Simulation summary

At the r²SCAN level, PbZrO3 (Amm2) shows an energy of formation of -2.70 eV/atom.
According to r²SCAN, a neutral Zr vacancy in ScZr4Se8 (R-3m) (site 3b at 0 0 0.5, Zr-rich) has a defect formation energy of 2.02 eV.
At the r²SCAN level, dilute-limit Pt incorporation in tetragonal SrRuO3 (I4/mcm) (remark: it replaces Ru) shows a heat of solution at saturation of 1.05 eV and a change of volume of 2.2 Å³ per solute atom.
At the r²SCAN with HSE06 band edges level, a vacancy on the P sublattice in BeCdSi2P4 (I-4) shows a zero phonon line (hole capture at charge -1) of 1.28 eV, a relaxation energy (hole capture at charge -1) of 0.14 eV, a mean phonon energy (hole capture at charge -1) of 38 meV, a lower bound on the Huang Rhys factor (hole capture at charge -1) of 3.8, a classical barrier to nonradiative capture (hole capture at charge -1) of 2.27 eV and an emission peak if radiative (hole capture at charge -1) of 1.13 eV.
According to r²SCAN, a neutral vacancy on the S sublattice in Al2GeS (I-42d) (S-rich) has a defect formation energy of 4.31 eV.
According to r²SCAN, Sr2IrPd3Sn4(100) (P-4m2) (SrIrPdSn2-terminated, with SrPd2Sn2 beneath) has a work function of 3.85 eV.
At the HSE level, N incorporated on the S sublattice in BiInTeS2 (P21/m) (site 2e at 0.95 0.25 0.12) shows a transition level above valence band (+1/0) of 0.16 eV, a transition level below conduction band (+1/0) of 1.45 eV, a transition level above valence band (0/-1) of 0.31 eV and a transition level below conduction band (0/-1) of 1.30 eV.
According to r²SCAN+U, a neutral vacancy on the O sublattice in WSi2O6 (C2/c) (site 8f at 0.14 0.25 0.21, O-rich) has a change of net moment of 0.0 μB.